compound  system  method  remark  result
amorphous ternary oxide containing indium and gallium in a mole ratio of 3 to 1  In atom (neighbours O at 2.09, 2.14, 2.14, 2.18, 2.19 and 2.47 Å; nearest metal In at 3.24 Å; 4.74 Å from the defect) at an O vacancy with one H 3.4 Å away (charge 0; as H on metal; the missing O was bonded to 2 In and 1 Ga; the metals nearest to the vacant site are In at 2.0 Å, In at 2.1 Å, In at 3.4 Å, In at 3.5 Å and In at 3.7 Å)  r²SCAN  a learned potential made the glass; this form is never the stable one in HSE06  l = 0 component of the spin population in the atom's PAW augmentation sphere 0.002 electrons; np↑ − np↓ within the atomic PAW sphere 0.001 electrons; on-site d spin population (PAW sphere) 0.002 electrons
amorphous Ga-Zn oxide (Ga:Zn = 1:1)  O atom (neighbours Ga at 1.84 Å (which has 3 O), Ga at 1.84 Å (4 O), Zn at 2.03 Å (4 O); 3.35 Å from the defect) at an O vacancy holding one H (charge 0; as H on metal; the missing O was bonded to 3 Ga; nearest metals Ga at 1.6 Å, Ga at 2.0 Å, Ga at 2.1 Å, Zn at 3.2 Å and Zn at 3.3 Å)  LAK on r²SCAN geometries  a learned potential made the glass; it may ionize in a larger cell; this form is never the stable one in HSE06  l = 0 component of the spin population in the atom's PAW augmentation sphere 0.008 electrons; np↑ − np↓ within the atomic PAW sphere 0.060 electrons
amorphous In-Ga-Zn oxide (In:Ga:Zn = 5:1:6)  O atom (neighbours Zn at 2.02 Å (which has 4 O), In at 2.05 Å (4 O), In at 2.07 Å (4 O); 2.67 Å from the defect) at an O vacancy (charge +1; the missing O was bonded to 2 In and 2 Zn; nearest metals Zn at 2.1 Å, In at 2.1 Å, Zn at 2.2 Å, In at 2.3 Å and Ga at 3.7 Å)  LAK on r²SCAN geometries  a learned potential made the glass; the structure isn't a minimum in HSE06; it may ionize in a larger cell; this form is never the stable one in HSE06  l = 0 component of the spin population in the atom's PAW augmentation sphere 0.010 electrons; np↑ − np↓ within the atomic PAW sphere 0.100 electrons
amorphous 1:3:6 indium-gallium-zinc oxide  Zn atom (neighbours O at 1.88, 1.93 and 1.98 Å; nearest metal Ga at 2.66 Å; 4.66 Å from the defect) with the most spin in its sphere at an O vacancy holding one H (charge 0; as H on metal; the missing O was bonded to 2 Ga and 1 Zn; nearest metals Ga at 1.7 Å, Zn at 2.0 Å, Ga at 2.3 Å, Zn at 3.2 Å and Ga at 3.3 Å)  r²SCAN  a learned potential made the glass; this form is never the stable one in HSE06  l = 0 component of the spin population in the atom's PAW augmentation sphere 0.068 electrons; np↑ − np↓ within the atomic PAW sphere 0.076 electrons; on-site d spin population (PAW sphere) 0.004 electrons
amorphous ternary oxide containing indium and gallium in a mole ratio of 1 to 2  In atom (neighbours O at 2.11, 2.13, 2.25, 2.26, 2.27 and 2.50 Å; nearest metal Ga at 3.10 Å; 4.33 Å from the defect) at an O vacancy holding one H (charge 0; as H on metal; the missing O was bonded to 4 Ga; nearest metals Ga at 1.7 Å, Ga at 2.0 Å, Ga at 2.1 Å, Ga at 2.1 Å and Ga at 3.3 Å)  LAK on r²SCAN geometries  a learned potential made the glass; this form is never the stable one in HSE06  l = 0 component of the spin population in the atom's PAW augmentation sphere 0.006 electrons; np↑ − np↓ within the atomic PAW sphere 0.003 electrons; on-site d spin population (PAW sphere) 0.001 electrons
amorphous 2:1:1 indium-gallium-zinc oxide  Ga atom (neighbours O at 1.81, 1.84 and 1.92 Å; H at 1.57 Å; nearest metal Zn at 3.03 Å; 1.57 Å from the defect) at an O vacancy with one H 2.4 Å away (charge 0; as H on metal; the missing O was bonded to 1 In and 2 Ga; the metals nearest to the vacant site are In at 1.8 Å, In at 2.4 Å, Ga at 2.6 Å, Zn at 3.0 Å and Ga at 3.5 Å)  LAK on r²SCAN geometries  a learned potential made the glass; this form is never the stable one in HSE06  l = 0 component of the spin population in the atom's PAW augmentation sphere 0.002 electrons; np↑ − np↓ within the atomic PAW sphere 0.004 electrons; on-site d spin population (PAW sphere) 0.002 electrons
a-InGaZnO4  H atom (neighbours Zn at 1.78 Å (which has 3 O), In at 1.92 Å (5 O); nearest O at 2.59 and 2.71 Å) at an O vacancy holding one H (charge 0; as H on metal; the missing O was bonded to 1 In, 1 Ga and 2 Zn; nearest metals Ga at 2.0 Å, Zn at 2.2 Å, In at 2.3 Å, Zn at 2.4 Å and In at 3.5 Å)  r²SCAN  a learned potential made the glass; it may ionize in a larger cell; this form is never the stable one in HSE06  l = 0 component of the spin population in the atom's PAW augmentation sphere 0.017 electrons
amorphous 3:1:1 indium-gallium-zinc oxide  H atom (neighbours Zn at 1.62 Å (which has 3 O), In at 2.00 Å (5 O); nearest O at 2.62 and 2.86 Å) at an O vacancy holding one H (charge 0; as H on metal; the missing O was bonded to 2 In and 2 Zn; nearest metals Zn at 1.8 Å, In at 2.1 Å, Zn at 2.5 Å, In at 2.5 Å and Zn at 3.7 Å)  r²SCAN  a learned potential made the glass; it may ionize in a larger cell; this form is never the stable one in HSE06  l = 0 component of the spin population in the atom's PAW augmentation sphere 0.006 electrons